Computed values

r2SCAN-D4//ωB97X-D3(BJ) predicts that the gas-phase dissociative electron attachment e⁻ + CH3I → CH3 + I⁻ (remark: not checked against measurements) has a thermochemical threshold energy at 0 K of -0.79 eV. r2SCAN+rVV10 predicts that NF₃ on the bare NiAl(110) surface (1.08 intact molecules per nm²) (remark: at best metastable, as a reacted form is lower in r2SCAN+rVV10) has a shortest nonbonded distance from adsorbate N to surface Al of 3.06 Å and a largest change in F-N bond length on adsorption of -0.004 Å. rev-vdW-DF2 gives the decomposition of adsorbed CH₃Cl to adsorbed CH₃ and adsorbed Cl on silicon-terminated HfSi(210) (indexed with b < c < a) (remark: this method missed its lab check) an activation barrier from the adsorbed reactant of 0.70 eV and an energy of the transition state relative to the gas-phase reactant of -0.09 eV. HSE06 on r2SCAN geometries gives an O atom (bonded to 3 In and 1 Ga; 2.62 Å from the defect) at an O vacancy (charge 0; the missing O was bonded to 1 In and 2 Ga; nearest metals Ga at 2.0 Å, In at 2.0 Å, Ga at 2.7 Å, Ga at 3.2 Å and In at 3.5 Å) in amorphous InGaO_x (In/Ga = 3/1) (remark: such values missed their lab check; a learned potential made the glass) a quadrupole coupling C_Q of ¹⁷O of 3.29 MHz. r2SCAN+SOC gives Cd1 Co1 La4 (space group F-43m, no. 216) (relaxed using the r2SCAN functional) a ballistic conductance per area (across the (001) plane) of 0.162 ×10¹⁵ S/m², a ballistic conductance per area (across the (110) plane) of 0.160 ×10¹⁵ S/m² and a ballistic conductance per area (across the (111) plane) of 0.161 ×10¹⁵ S/m². r2SCAN+rVV10 predicts that the reaction O-H* + Ru(tmm)(CO)3 → O-Ru(CO)3(tmm·H)* (Ru(tmm)(CO)3 = tricarbonyl(trimethylenemethane)ruthenium) at a full inhibitor layer of (dimethylamino)trimethylsilane (bound by SiMe3(NMe2) + H* → SiC3H9* + C2H7N; 2.8 per nm²) on amorphous SiO₂ surface bearing 4.1 OH groups per nm² (in-plane cell area 1.45 nm²) (remark: an unconfirmed saddle; one patch of a glass that a learned potential made; the slab has a lower form) has a reacting H-C distance at the transition state of 1.22 Å, a reacting Ru-O distance at the transition state of 3.03 Å, a reacting O-H distance at the transition state of 1.54 Å and a reacting Ru-C distance at the transition state of 2.53 Å. a collision-limit estimate on PBE0-D3(BJ) predicts that the gas-phase reaction La(guan)3 → La(guan)2 + guan (guan: N,N'-diisopropyl-2-dimethylamidoguanidinato) (remark: not checked against measurements; the functionals disagree widely) has a log10 of an upper bound on the high-pressure rate constant in s⁻¹ (200 °C) of -28.6, a log10 of an upper bound on the high-pressure rate constant in s⁻¹ (300 °C) of -19.6 and a log10 of an upper bound on the high-pressure rate constant in s⁻¹ (400 °C) of -13.3. PBE0-D3(BJ) gives the gas-phase reaction SiHMe3 + NH3 → SiMe3(NH2) + H2 a reaction enthalpy at 298 K of -39.8 kJ/mol and a reaction entropy at 298 K and 1 bar of -18 J/(mol K). r2SCAN meta-GGA gives t-ZrO₂:La (P42/nmc) with 6.25% La on the cation sublattice and 1.56% charge-compensating V_O on the O sublattice (polar-phase (001) in-plane lattice, ε∥ = 0%, this phase in its lowest-energy epitaxial orientation, single quasirandom Zr₃₀La₂O₆₃ supercell) (remark: not checked against measurements) a mean optical permittivity of 4.98. B3LYP-D4/C-PCM predicts that Si-O scission by HO₂⁻(aq) (no O-O scission in the anion, SiO₂ modeled as the cluster SiF₃-OSi(OH)₃) (associative attack at 1 molar etchant, with 3 more water molecules included explicitly) (remark: this method missed its lab check) has a Gibbs energy rise at 25 °C (between the two points that set ωB97M-V's barrier) of 61.2 kJ/mol. LAK ΔSCF on r2SCAN geometries gives an O atom (neighbours Ga at 1.87 Å (which has 4 O), Ga at 1.88 Å (4 O), In at 2.13 Å (4 O)) in amorphous InGaZnO₄ generated with a cooling rate of 270 K/ps (no defects, quench #1) (remark: not checked against measurements; a learned potential made the glass) a core-level O 1s binding-energy shift (relative to its element's mean in the defect-free film) of 0.81 eV. r2SCAN+rVV10//rev-vdW-DF2 predicts that CH₃F adsorbate on Al₃Ti(110), Al-terminated (remark: the same calculation in rev-vdW-DF2 missed its lab check on binding energies) has a harmonic free energy of adsorption at 10 Pa (200 °C) of 0.73 eV, a harmonic free energy of adsorption at 10 Pa (300 °C) of 0.93 eV and a harmonic free energy of adsorption at 10 Pa (400 °C) of 1.12 eV. r2SCAN meta-GGA predicts that wurtzite AlN with Zn on 8.33% of the cation sites and Si on 8.33% of the cation sites ((0001) film at -3% biaxial strain, one quasi-random Al40Zn4Si4N48 cell) (remark: not checked against measurements) has a longitudinal sound speed along c at open circuit of 11.31 km/s. PBE0-D3(BJ)/SMD//B3LYP-D4 predicts that Zr-O bond breaking by H₃PO₄(aq) in ZrO₂ modeled as a Zr(OH)₃-OZr(OH)₃ cluster (3 extra explicit H2O, [etchant] = 1 M, incoming ligand coordinates to the metal first) (remark: this method missed its lab check; the metal has fewer neighbors than in many solids, so may react far more easily than its film; the metal may hold too few waters; ωB97M-V's barriers on metals are below measured ones; forms with a further bridge, which can be much lower, were left out) has a Gibbs energy barrier at 25 °C (largest rise from the reactants or any minimum reached first) of 56.8 kJ/mol and a log10 of the Eyring rate per bond in s⁻¹ (25 °C, 1 mol/L of etchant) of 2.8. optB88-vdW//rev-vdW-DF2 predicts that the reaction Ru(dmbd)(CO)3* → Ru(CH3C(CH)C(CH2)CH3)(CO)3* + H* on Ru(0001) precovered with 10.1 H per nm² (1.59 nm² cell, dmbd: 2,3-dimethylbutadiene) (remark: the same calculation in rev-vdW-DF2 missed its lab check on clean surfaces' barriers; the search may have missed a lower arrangement of the layer) has an activation barrier from the adsorbed reactant of 0.75 eV and an energy of the transition state relative to the gas-phase reactant of -2.29 eV. DD-PBE0 on HSE06 geometries gives an O vacancy defect in hexagonal lanthanum oxide (charge -1, spin 1/2, on the O site with 6 La at a mean 2.73 Å, about C3v symmetry, nucleus: La with 6 O at 2.37 to 2.85 Å, 3.72 Å from the atom with the most spin, mean of 3 alike) (remark: this charge is never the stable one; the defect's images may have set the spin's place) a net spin on the atom (in its Voronoi cell) of 0.078 electrons.